| compound | space group | system | functional | remark | result | observed |
|---|---|---|---|---|---|---|
| cubic Fe1 Mn2 Si1 | F$\bar{4}$3m, #216 | - | GGA-PBEsol | not the ground state; doubtful | lowest optical phonon frequency at Γ (imaginary shown as negative) 265.1 cm⁻¹ | - |
| SbRh3 | Pm-3m | -1.2% biaxial strain in the (001) plane | PBEsol+SOC | - | lowest optical phonon frequency at Γ (imaginary shown as negative) 120.8 cm⁻¹ | - |
| tetragonal La1 Mg2 Pd2 | I4/mmm, #139 | - | PET-OMat-S (machine-learned potential) | - | lowest optical phonon frequency at Γ (imaginary shown as negative) 72.54 cm⁻¹ | - |
| trigonal dimagnesium silicate | P$\bar{3}$m1, #164 | -1.2% [1$\bar{1}$00] uniaxial strain | r²SCAN | - | lowest optical phonon frequency at Γ (imaginary shown as negative) 152.6 cm⁻¹; average high-frequency dielectric constant 2.713; polarization-averaged long-wavelength refractive index 1.647 | unstrained Mg2SiO4 (forsterite, Pnma): refractive index = 1.66 (at 589 nm) |
| orthorhombic Cu1 Rh1 Zr4 | Cmmm, #65 | cell parameters taken from Ti$_{4}$RhCu | GGA-PBEsol | - | lowest optical phonon frequency at Γ (imaginary shown as negative) 69.79 cm⁻¹ | - |
| hexagonal Ga1 Li1 Y1 | P6$_{3}$/mmc, #194 | at a pressure of 4 GPa | r²SCAN | - | lowest optical phonon frequency at Γ (imaginary shown as negative) 68.76 cm⁻¹ | - |
| tetragonal Al1 B1 Cu2 S4 | I$\bar{4}$, #82 | (001)-plane biaxial strain: -0.8% | HISS | - | lowest optical phonon frequency at Γ (imaginary shown as negative) 92.89 cm⁻¹ | - |
| tetragonal Co1 Nb2 | I4/mcm, #140 | - | r²SCAN | - | lowest optical phonon frequency at Γ (imaginary shown as negative) 133.9 cm⁻¹ | - |
| tetragonal Bi2 Ge1 S1 | I$\bar{4}$2d, #122 | - | SG4 | doubtful: it relaxed to a cell whose proportions differ from the given one's by over 8% | lowest optical phonon frequency at Γ (imaginary shown as negative) -84.56 cm⁻¹ | - |
| trigonal ordered ZnS$_{0.5}$Se$_{0.5}$ | P3m1, #156 | - | GGA-PBEsol | - | lowest optical phonon frequency at Γ (imaginary shown as negative) 60.08 cm⁻¹; mean κ$_{lat}$ (T = 300 K) 16.88 W/mK; κ$_{L}$ perpendicular to c at room temperature 17.28 W/mK; c-axis lattice thermal conductivity at room temperature 16.09 W/mK; average lattice thermal conductivity of the isotopically pure crystal at room temperature 17.69 W/mK | - |
| Cd2ZnS3 | Imm2 | - | GGA-PBEsol | - | lowest optical phonon frequency at Γ (imaginary shown as negative) 54.19 cm⁻¹; mean κ$_{lat}$ (T = 300 K) 10.91 W/mK; average lattice thermal conductivity of the isotopically pure crystal at room temperature 11.49 W/mK | - |
| defect chalcopyrite magnesium gallium selenide | - | - | HSE | - | lowest optical phonon frequency at Γ (imaginary shown as negative) 80.19 cm⁻¹ | - |
| triclinic As1 Ga4 In2 N1 P4 | P1, #1 | (100)-plane biaxial strain: -1% | r²SCAN | - | lowest optical phonon frequency at Γ (imaginary shown as negative) 67.83 cm⁻¹ | - |
| tetragonal Al2 W1 Zn1 | I$\bar{4}$m2, #119 | at a pressure of 5 GPa | r²SCAN | - | lowest optical phonon frequency at Γ (imaginary shown as negative) 145.0 cm⁻¹ | - |
| L21 CrCo$_{2}$Al | - | - | HSE | - | lowest optical phonon frequency at Γ (imaginary shown as negative) 246.7 cm⁻¹ | - |
| tetragonal ordered Ba$_{0.8}$Ca$_{0.2}$Te | I4/mmm, #139 | cell parameters taken from Sr$_{4}$CaTe$_{5}$ | PET-OMat-S (machine-learned potential) | - | lowest optical phonon frequency at Γ (imaginary shown as negative) 23.34 cm⁻¹ | - |